Calculated properties

Calculations on Be6Mn3Nb4 (space group R-3m) with DFT-r2SCAN yield a maximum local magnetic moment of 3.24 Bohr magnetons, a Js of 0.00 T, an absolute spin polarisation at the Fermi level of 0.00 % and an energetic preference for ferromagnetism over the lowest-lying alternative ordering of -81.6 meV per magnetic atom. Calculations on FeNiSi (space group F-43m) with DFT-r2SCAN yield a maximum local magnetic moment of 3.21 Bohr magnetons, a Js of 1.12 T, an absolute spin polarisation at the Fermi level of 25 % and an energetic preference for ferromagnetism over the lowest-lying alternative ordering of 20 meV per magnetic atom.